{"formula": "cadmium iron oxide", "sg": "I4_1/amd", "case": "neutral O interstitial, 28-atom cell", "xc": "r2SCAN+rVV10", "net spin moment of the cell [μB]": 0.000, "largest spin moment on one atom [μB]": 4.025}
{"formula": "Lu2ScAlO6", "sg": "C2/m", "case": "Zr replacing Sc, 1 in 4", "xc": "DFT (r2SCAN)", "net spin moment of the cell [μB]": 1, "largest spin moment on one atom [μB]": 0.308}
{"formula": "Sc2Mn2O7", "sg": "Fd-3m", "case": "Cr substituting for Mn, 1 in 8", "xc": "GAM", "net spin moment of the cell [μB]": 23, "largest spin moment on one atom [μB]": 3.058}
{"formula": "K2CuNiF6", "sg": "I4/mmm", "case": "Zn replacing Cu, 1 in 4", "xc": "DFT (PBEsol)", "net spin moment of the cell [μB]": 5, "largest spin moment on one atom [μB]": 1.452}
{"formula": "ecandrewsite (zinc metatitanate)", "case": "As replacing Zn, 1 in 8", "xc": "vdW-DF-cx", "net spin moment of the cell [μB]": 0.982, "largest spin moment on one atom [μB]": 0.211}
{"formula": "MgMn2SnO6", "sg": "R3", "case": "neutral antisite Sn on the Mn sublattice (site 1 of 2), 40-atom cell", "xc": "DFT (r2SCAN)", "net spin moment of the cell [μB]": 29, "largest spin moment on one atom [μB]": 4.139}
{"formula": "Mg6FeO8", "sg": "Fm-3m", "case": "F replacing O (5-fold site), 1 in 16", "xc": "hybrid DFT (HSE06)", "net spin moment of the cell [μB]": 7, "largest spin moment on one atom [μB]": 4.123}
{"formula": "SrMnF6", "sg": "R-3m", "case": "S replacing F, 1 in 24", "xc": "SOGGA", "remark": "doubtful: the moment doesn't fit the electron count, so bands are partly filled on this k-mesh", "net spin moment of the cell [μB]": 12.21, "largest spin moment on one atom [μB]": 2.695}
{"formula": "rhombohedral potassium metaniobate", "case": "Si replacing O, 1 in 21", "xc": "r2SCAN+D3(BJ)-ATM", "net spin moment of the cell [μB]": 2, "largest spin moment on one atom [μB]": 0.724}
{"formula": "CuSO4", "sg": "P-42c", "case": "N substituting for O, 1 in 16", "xc": "vdW-DF", "net spin moment of the cell [μB]": 1.967, "largest spin moment on one atom [μB]": 0.533}
{"formula": "Ca2LaTaO6", "sg": "R-3", "case": "Zr replacing Ta, 1 in 7", "xc": "MS-B86bl", "net spin moment of the cell [μB]": 0.999, "largest spin moment on one atom [μB]": 0.079}
{"formula": "β-MgMoO4", "sg": "C2/m", "case": "Ag substituting for Mg (site 1 of 2), 1 in 4", "xc": "DFT-LDA", "net spin moment of the cell [μB]": 1, "largest spin moment on one atom [μB]": 0.438}
{"formula": "stannite Cu2HgSiTe4", "sg": "I-42m", "case": "Nb replacing Cu, 1 in 8", "xc": "DFT (PBEsol)", "remark": "doubtful: the moment doesn't fit the electron count, so bands are partly filled on this k-mesh", "net spin moment of the cell [μB]": 0.593, "largest spin moment on one atom [μB]": 0.454}
{"formula": "MgVO2", "sg": "I4_1/amd", "case": "Sr replacing Mg, 1 in 8", "xc": "HLE17", "net spin moment of the cell [μB]": 2.021, "largest spin moment on one atom [μB]": 2.704}
{"formula": "Ca7CuPt2O12", "sg": "C2", "case": "Ir replacing Pt, 1 in 4", "xc": "r2SCAN+D3(BJ)-ATM", "net spin moment of the cell [μB]": 3, "largest spin moment on one atom [μB]": 0.624}
{"formula": "In2Al5P3Sb4", "sg": "Cm", "case": "neutral antisite Al on the P sublattice (next to 1 Al and 3 In), 42-atom cell", "xc": "DFT (PBEsol)", "remark": "doubtful", "net spin moment of the cell [μB]": 0.123, "largest spin moment on one atom [μB]": 0.015}